| Formula | Method | Remark | Result |
|---|---|---|---|
| HfSi(110) on a hexagonal MoTe2(0001) substrate | r2SCAN+rVV10 with HSE06 band edges | this method failed a lab check: a barrier's change between two metals on one substrate | n-type Schottky barrier height 0.25 eV; p-type Schottky barrier height 0.96 eV |
| CaHfO3/YSc0.75Lu0.25O3 on YSc0.75Lu0.25O3(001) | a dielectric-dependent hybrid + SOC | this method failed a lab check: barrier for electrons | conduction band offset Ec(second layer) − Ec(first layer) 0.543 eV |
| CaGe2/AlN(000-1) Schottky contact | r2SCAN | - | interfacial energy per unit area (γ_int) 1.40 J m-2 |
| ScRe2 on AlN(000-1) | r2SCAN | - | interfacial energy per unit area (γ_int) 1.77 J m-2 |
| P4/nmm PrOBr(001) on C2/m BiS2(10-1) | r2SCAN+rVV10 with HSE06 band edges | 4f levels left out | valence band offset Ev(film) − Ev(substrate) -1.60 eV |
| ZnSiAs2(100)/BaSrTi2O6(110) [perovskite (100)] heterointerface | r2SCAN+rVV10 with HSE06 band edges | - | valence band offset Ev(film) − Ev(substrate) 1.09 eV; conduction band offset Ec(film) − Ec(substrate) -0.52 eV |
| AgAlS2(103)/CuGaSe2(103) heterointerface | r2SCAN+rVV10 with dielectric-dependent hybrid r2SCAN band edges | not checked against measurements | valence band offset Ev(film) − Ev(substrate) -1.63 eV; conduction band offset Ec(film) − Ec(substrate) 0.85 eV |
| PtSi(100)/YInO3(11-20) junction | r2SCAN+rVV10 | this method failed a lab check: work of separation | work of separation per unit area 2.33 J m-2 |